When HfF4 (P21/c) is calculated with r²SCAN shifted to the HSE06 gap, the index of refraction along b at a wavelength of 589 nm is 1.59, the refractive index n at 12° from [100] (λ = 589 nm) is 1.60 and the principal index of refraction at λ = 589 nm with vibration direction 28° from c is 1.61. We ran r²SCAN+rVV10 shifted to the HSE06 gap on thiourea (CH4N2S) (Pnma) and found that its refractive index na at 589 nm is 1.70, its index of refraction along b at a wavelength of 589 nm is 1.91 and its n (E ∥ c, λ = 589 nm) is 1.95. We ran r²SCAN shifted to the HSE06 gap + spin-orbit coupling on Cs3BiU2S9 (P-3m1) and found that its real part of the refractive index at 589 nm with the electric field perpendicular to c is 3.07 and its n (E ∥ c, λ = 589 nm) is 3.38. When TlNiSO4 (P21/m) is calculated with r²SCAN+U shifted to the HSE06 gap, the index of refraction along b at a wavelength of 589 nm is 1.85, the RI (λ = 589 nm, ⊥ ab plane) is 1.88 and the refractive index na at 589 nm is 4.12. When SrBePF (P4/nmm) is calculated with r²SCAN shifted to the HSE06 gap, the real part of the refractive index at 589 nm with the electric field perpendicular to c is 2.72 and the n (E ∥ c, λ = 589 nm) is 2.39. We ran r²SCAN shifted to the HSE06 gap on Na2Am(CO3)(PO4) (P21/m) and found that its index of refraction along b at a wavelength of 589 nm is 1.56, its refractive index n at 17° from [100] (λ = 589 nm) is 1.63 and its principal index of refraction at λ = 589 nm with vibration direction 17° from c is 1.67. We ran r²SCAN+rVV10 shifted to the HSE06 gap on Rb2Tl2PbCl6 (C2/m) and found that its principal index of refraction at λ = 589 nm with vibration direction 33° from c is 1.87, its refractive index n at 53° from [100] (λ = 589 nm) is 1.91 and its index of refraction along b at a wavelength of 589 nm is 1.91. We ran r²SCAN+rVV10 shifted to the HSE06 gap on C9H8MgN2O6 (Cc) and found that its principal index of refraction at λ = 589 nm with vibration direction 13° from c is 1.58, its refractive index n at 21° from [100] (λ = 589 nm) is 1.85 and its index of refraction along b at a wavelength of 589 nm is 1.95. When ScPSe2S2 (P-1) is calculated with r²SCAN+rVV10 shifted to the HSE06 gap, the refractive index at 589 nm in a direction 33° from the b axis is 2.64, the principal index of refraction at λ = 589 nm with vibration direction 32° from c is 2.77 and the refractive index n at 9° from [100] (λ = 589 nm) is 2.99. We ran r²SCAN+rVV10 shifted to the HSE06 gap on RbVOBr4 (C2) and found that its index of refraction along b at a wavelength of 589 nm is 2.07, its n (λ = 589 nm, E nearly ⊥ ab) is 2.61 and its refractive index n at 8° from [100] (λ = 589 nm) is 3.48. We ran r²SCAN+rVV10 shifted to the HSE06 gap on Cs4PbO4 (P21/c) and found that its refractive index n at 10° from [100] (λ = 589 nm) is 1.91, its index of refraction along b at a wavelength of 589 nm is 1.91 and its n (λ = 589 nm, E nearly ⊥ ab) is 1.94. When CsLiZn2Cl6 (C2/c) is calculated with r²SCAN+rVV10 shifted to the HSE06 gap, the index of refraction along b at a wavelength of 589 nm is 1.69, the principal index of refraction at λ = 589 nm with vibration direction 7° from c is 1.71 and the refractive index n for 589 nm light polarised nearly normal to the b–c plane is 1.72. When YCoB5O10 (P21/c) is calculated with r²SCAN+U shifted to the HSE06 gap, the refractive index n at 13° from [100] (λ = 589 nm) is 1.74, the index of refraction along b at a wavelength of 589 nm is 1.77 and the principal index of refraction at λ = 589 nm with vibration direction 53° from c is 1.78. When FeHfSbO6 (P42nm) is calculated with r²SCAN+U shifted to the HSE06 gap, the real part of the refractive index at 589 nm with the electric field perpendicular to c is 2.08 and the n (E ∥ c, λ = 589 nm) is 2.19. When LiHfSbS4 (Imma) is calculated with r²SCAN shifted to the HSE06 gap, the refractive index na at 589 nm is 3.95, the index of refraction along b at a wavelength of 589 nm is 3.56 and the n (E ∥ c, λ = 589 nm) is 3.87. When Ba4CaCu2Cr4F28 (C2) is calculated with r²SCAN+U shifted to the HSE06 gap, the index of refraction along b at a wavelength of 589 nm is 1.06, the principal index of refraction at λ = 589 nm with vibration direction 39° from c is 1.21 and the refractive index n at 40° from [100] (λ = 589 nm) is 1.64. We ran r²SCAN+U shifted to the HSE06 gap on RbCoInF6 (C2/c) and found that its refractive index n for 589 nm light polarised nearly normal to the b–c plane is 1.44, its index of refraction along b at a wavelength of 589 nm is 1.45 and its principal index of refraction at λ = 589 nm with vibration direction 3° from c is 1.46. We ran r²SCAN+rVV10 shifted to the HSE06 gap on C9H10Br2O (P-1) and found that its refractive index n at 37° from [100] (λ = 589 nm) is 1.70, its principal index of refraction at λ = 589 nm with vibration direction 39° from c is 1.84 and its refractive index at 589 nm in a direction 25° from the b axis is 1.99. We ran r²SCAN+U shifted to the HSE06 gap on Li2Fe3SbO8 (P63mc) and found that its real part of the refractive index at 589 nm with the electric field perpendicular to c is 2.15 and its n (E ∥ c, λ = 589 nm) is 2.08. When Rb3ErTm2Te6 (C2/m) is calculated with r²SCAN+rVV10 shifted to the HSE06 gap, the RI (λ = 589 nm, ⊥ ab plane) is 2.55, the index of refraction along b at a wavelength of 589 nm is 2.80 and the refractive index na at 589 nm is 2.80. We ran r²SCAN shifted to the HSE06 gap on Ba4PtTi3O12 (P3m1) and found that its real part of the refractive index at 589 nm with the electric field perpendicular to c is 2.33 and its n (E ∥ c, λ = 589 nm) is 2.40. We ran r²SCAN+U+rVV10 shifted to the HSE06 gap on MnSn5Br12 (C2/m) and found that its RI (λ = 589 nm, ⊥ ab plane) is 2.35, its index of refraction along b at a wavelength of 589 nm is 2.45 and its refractive index na at 589 nm is 2.45. We ran r²SCAN+rVV10 shifted to the HSE06 gap on CsBSe3 (P21/c) and found that its refractive index na at 589 nm is 2.14, its index of refraction along b at a wavelength of 589 nm is 2.24 and its RI (λ = 589 nm, ⊥ ab plane) is 2.62. When SrIF (P4/nmm) is calculated with r²SCAN+rVV10 shifted to the HSE06 gap, the real part of the refractive index at 589 nm with the electric field perpendicular to c is 1.93 and the n (E ∥ c, λ = 589 nm) is 1.87. We ran r²SCAN+rVV10 shifted to the HSE06 gap on PbBrCl (R-3m) and found that its real part of the refractive index at 589 nm with the electric field perpendicular to c is 2.24 and its n (E ∥ c, λ = 589 nm) is 2.12. When Ag3PS3 (P21/c) is calculated with r²SCAN shifted to the HSE06 gap, the refractive index n at 6° from [100] (λ = 589 nm) is 2.89, the n (λ = 589 nm, E nearly ⊥ ab) is 2.95 and the index of refraction along b at a wavelength of 589 nm is 3.04. We ran r²SCAN+U shifted to the HSE06 gap on SrUMoO6 (C2/c) and found that its principal index of refraction at λ = 589 nm with vibration direction 8° from c is 1.97, its index of refraction along b at a wavelength of 589 nm is 2.39 and its refractive index n for 589 nm light polarised nearly normal to the b–c plane is 2.54. When Cs3RbAu2P2 (Pm) is calculated with r²SCAN+rVV10 shifted to the HSE06 gap, the principal index of refraction at λ = 589 nm with vibration direction 32° from c is 2.50, the refractive index n at 51° from [100] (λ = 589 nm) is 3.31 and the index of refraction along b at a wavelength of 589 nm is 3.74. When AgAuF6 (P312) is calculated with r²SCAN shifted to the HSE06 gap, the real part of the refractive index at 589 nm with the electric field perpendicular to c is 2.79 and the n (E ∥ c, λ = 589 nm) is 2.47. We ran r²SCAN+U+rVV10 shifted to the HSE06 gap on V3O7 (Pmmn) and found that its refractive index na at 589 nm is 2.71, its index of refraction along b at a wavelength of 589 nm is 2.23 and its n (E ∥ c, λ = 589 nm) is 2.43. When Bi3InSe6 (P21/m) is calculated with r²SCAN shifted to the HSE06 gap + spin-orbit coupling, the principal index of refraction at λ = 589 nm with vibration direction 12° from c is 4.42, the refractive index n at 10° from [100] (λ = 589 nm) is 4.56 and the index of refraction along b at a wavelength of 589 nm is 4.82. When C13H14FNO2S2Si (P-1) is calculated with r²SCAN+rVV10 shifted to the HSE06 gap, the refractive index at 589 nm in a direction 42° from the b axis is 1.60, the refractive index n at 14° from [100] (λ = 589 nm) is 1.89 and the principal index of refraction at λ = 589 nm with vibration direction 34° from c is 1.98.